Calculated properties

When TlAgNaPO₄ (space group No. 82) is calculated with MACE-MPA-0 (machine-learned potential) (remark: without LO-TO splitting), the highest phonon wavenumber at q = 0 (without LO–TO splitting) is 898 cm⁻¹.
When ordered Mg₀.₂Hg₀.₈Se₀.₂Te₀.₈ (space group No. 44) is calculated with PET-OMat-S (machine-learned potential) (remark: without LO-TO splitting), the highest phonon wavenumber at q = 0 (without LO–TO splitting) is 242 cm⁻¹.
We ran GGA-PBEsol on SnIn₂Au₄Ca (space group No. 166) (remark: without LO-TO splitting) and found that its highest phonon wavenumber at q = 0 (without LO–TO splitting) is 190 cm⁻¹.
When MgGeTeO6 (space group P312) is calculated with GGA-PBEsol (remark: without LO-TO splitting), the highest phonon wavenumber at q = 0 (without LO–TO splitting) is 689 cm⁻¹.
When Sn₂AlNi₉ (space group No. 123) is calculated with MACE-MPA-0 (machine-learned potential) (remark: without LO-TO splitting), the highest phonon wavenumber at q = 0 (without LO–TO splitting) is 294 cm⁻¹.
We ran PET-OMat-S (machine-learned potential) on Nb4Ru2NiAl9 (space group P4mm) (remark: without LO-TO splitting) and found that its highest phonon wavenumber at q = 0 (without LO–TO splitting) is 370 cm⁻¹.
When Sn₂SrTe₃ (space group No. 71) is calculated with PET-OMat-S (machine-learned potential) (remark: without LO-TO splitting), the highest phonon wavenumber at q = 0 (without LO–TO splitting) is 142 cm⁻¹.
When TlSc₂Se (space group No. 160) is calculated with PET-MAD-S 1.6 (machine-learned potential) (remark: without LO-TO splitting), the highest phonon wavenumber at q = 0 (without LO–TO splitting) is 252 cm⁻¹.
We ran rigid-ion Morse (force field) on Li₂SrO₂ (space group No. 141) (remark: without LO-TO splitting) and found that its highest phonon wavenumber at q = 0 (without LO–TO splitting) is 943 cm⁻¹.
When ordered Ga₀.₃₇₅Al₀.₆₂₅P₀.₁₂₅As₀.₈₇₅ (space group No. 6) is calculated with MACE-MPA-0 (machine-learned potential) (remark: without LO-TO splitting), the highest phonon wavenumber at q = 0 (without LO–TO splitting) is 398 cm⁻¹.
When ordered Cd₀.₅Hg₀.₅S₀.₅Te₀.₅ (space group No. 156) (ε_biax = +0.5% in the (112̄0) plane) is calculated with GGA-PBEsol (remark: without LO-TO splitting), the highest phonon wavenumber at q = 0 (without LO–TO splitting) is 239 cm⁻¹.
When CsGeBiBr6 (space group P312) is calculated with HISS (remark: without LO-TO splitting), the highest phonon wavenumber at q = 0 (without LO–TO splitting) is 176 cm⁻¹.